First-principles data

1. Mg3Zn5O8 [No. 160], point defect V(O)^{×} (site 3 of 8), simulation box of 48 atoms: r2SCAN0 (remark: doubtful) computed widest band gap in the vicinity of the Fermi level 1.663 eV
2. LiAgAl2Se4 [No. 121]: AM05 computed widest band gap in the vicinity of the Fermi level 1.559 eV, computed E_gap (HOMO-LUMO) 1.559 eV
3. pyrite-type SnO2 [Pa-3], Li substituting for Sn, 1 in 16: DD-r2SCANH computed widest band gap in the vicinity of the Fermi level 1.270 eV, computed E_gap (HOMO-LUMO) 0.991 eV, net magnetic moment of the simulation cell (spin only) 3 μB, highest spin moment of any atom 0.446 μB; vs observed: SnO2 (P42/mnm): band gap = 3.7 eV (n-type)
4. In2GaAl3As6 [No. 156], point defect B(In) (site 2 of 2), 1/8 substitution: DFT-HSE06 computed widest band gap in the vicinity of the Fermi level 1.168 eV, computed E_gap (HOMO-LUMO) 1.168 eV